Calculated properties

formula & space group & system & method & result \\
\hline
Ag2InGaTe4 & I-4 & - & SevenNet-l3i5+D3(BJ) (machine-learned potential) & cell volume per atom 31.8 Å³/atom \\
Cu₂CaSrO₄ & P4/mmm & neutral Ca-on-Sr antisite defect (Ca_Sr), 32-atom host supercell, chemical potentials taken from the elemental phases & PBE & energy of formation -0.15 eV \\